First-principles data

an isolated pair of neutral Ag and Cd atoms, lowest electronic state found, relative to the separate atoms; scalar-relativistic r2SCAN (remark: not checked against measurements); interaction potential at an internuclear distance of 2.4 Å -0.378 eV; interaction potential at an internuclear distance of 2.6 Å -0.591 eV
isolated neutral Zn–Zr atom pair, lowest potential curve found, separated-atom asymptote set to zero; scalar-relativistic ωB97M-V (remark: not checked against measurements); interaction potential at an internuclear distance of 0.7 Å 572.4 eV; interaction potential at an internuclear distance of 0.8 Å 332.1 eV; interaction potential at an internuclear distance of 0.9 Å 203.5 eV; interaction potential at an internuclear distance of 1 Å 129.4 eV; interaction potential at an internuclear distance of 1.1 Å 84.09 eV; interaction potential at an internuclear distance of 1.2 Å 55.37 eV
isolated neutral Zn–Pd atom pair, lowest potential curve found, separated-atom asymptote set to zero; scalar-relativistic LDA (remark: not checked against measurements); interaction potential at an internuclear distance of 1.3 Å 34.91 eV; interaction potential at an internuclear distance of 1.4 Å 20.98 eV; interaction potential at an internuclear distance of 1.5 Å 12.13 eV; interaction potential at an internuclear distance of 1.6 Å 6.522 eV; interaction potential at an internuclear distance of 1.8 Å 0.802 eV; interaction potential at an internuclear distance of 2 Å -1.265 eV
an isolated pair of neutral Mg and Ni atoms, lowest electronic state found, relative to the separate atoms; scalar-relativistic r2SCAN (remark: not checked against measurements); interaction potential at an internuclear distance of 1 Å 51.00 eV; interaction potential at an internuclear distance of 1.1 Å 31.14 eV; interaction potential at an internuclear distance of 1.2 Å 19.41 eV; interaction potential at an internuclear distance of 1.3 Å 12.29 eV; interaction potential at an internuclear distance of 1.4 Å 7.811 eV; interaction potential at an internuclear distance of 1.5 Å 4.915 eV
isolated neutral Br–Pb atom pair, lowest potential curve found, separated-atom asymptote set to zero; scalar-relativistic ωB97M-V (remark: not checked against measurements); interaction potential at an internuclear distance of 0.35 Å 9821.5 eV; interaction potential at an internuclear distance of 0.4 Å 6790.6 eV; interaction potential at an internuclear distance of 0.45 Å 4789.6 eV; interaction potential at an internuclear distance of 0.5 Å 3413.6 eV; interaction potential at an internuclear distance of 0.6 Å 1845.0 eV; interaction potential at an internuclear distance of 0.7 Å 1078.9 eV
isolated neutral Ti–Ba atom pair, lowest potential curve found, separated-atom asymptote set to zero; scalar-relativistic LDA (remark: not checked against measurements); interaction potential at an internuclear distance of 0.7 Å 626.8 eV; interaction potential at an internuclear distance of 0.8 Å 394.2 eV; interaction potential at an internuclear distance of 0.9 Å 258.3 eV; interaction potential at an internuclear distance of 1 Å 169.5 eV; interaction potential at an internuclear distance of 1.1 Å 110.5 eV; interaction potential at an internuclear distance of 1.2 Å 73.51 eV
isolated neutral B–Ne atom pair, lowest potential curve found, separated-atom asymptote set to zero; scalar-relativistic MP2 (remark: not checked against measurements); interaction potential at an internuclear distance of 0.25 Å 793.5 eV; interaction potential at an internuclear distance of 0.3 Å 556.2 eV; interaction potential at an internuclear distance of 0.4 Å 301.8 eV; interaction potential at an internuclear distance of 0.45 Å 221.0 eV; interaction potential at an internuclear distance of 0.5 Å 161.8 eV; interaction potential at an internuclear distance of 0.6 Å 87.54 eV
isolated neutral In–Cs atom pair, lowest potential curve found, separated-atom asymptote set to zero; scalar-relativistic PBE0 (remark: not checked against measurements); interaction potential at an internuclear distance of 1.4 Å 63.64 eV; interaction potential at an internuclear distance of 1.5 Å 44.91 eV; interaction potential at an internuclear distance of 1.6 Å 31.93 eV; interaction potential at an internuclear distance of 1.8 Å 16.32 eV; interaction potential at an internuclear distance of 2 Å 8.352 eV; interaction potential at an internuclear distance of 2.2 Å 4.167 eV